Calculated properties

Within r²SCAN, a Ga atom (bonded to 4 O; to 5 O without the defect; 2.70 Å from the defect) at an O vacancy holding two H (charge +2; as one H on metal and a hydroxyl; the missing O was bonded to 1 Ga and 3 Zn; nearest metals Zn at 1.8 Å, Zn at 1.9 Å, Zn at 2.7 Å, Ga at 3.1 Å and In at 3.4 Å) in InGaZnO4 with an amorphous structure (remark: not checked against measurements; a learned potential made the glass; without the cell's charged background, about 0.2 eV higher per unit of positive charge; with the core hole its sign may differ) is found to have an initial-state Ga 1s binding-energy shift (relative to its element's mean in the defect-free film) of 0.06 eV and an initial-state Ga 1s binding-energy shift (relative to the same atom without the defect) of -0.04 eV.

Within r²SCAN, a Ga atom (bonded to 5 O; 4.00 Å from the defect) at interstitial H (charge -1; as H on metal; nearest metals Ga at 1.6 Å, Ga at 2.5 Å, Ga at 2.6 Å, Ga at 2.8 Å and Ga at 3.7 Å) in Ga2O3 with an amorphous structure (remark: not checked against measurements; a learned potential made the glass; usually not the lowest form at this charge; includes a lasting rearrangement of the glass; without the cell's charged background, about 0.2 eV higher per unit of positive charge; with the core hole its sign may differ) is found to have an initial-state Ga 1s binding-energy shift (relative to its element's mean in the defect-free film) of -0.20 eV and an initial-state Ga 1s binding-energy shift (relative to the same atom without the defect) of -0.03 eV.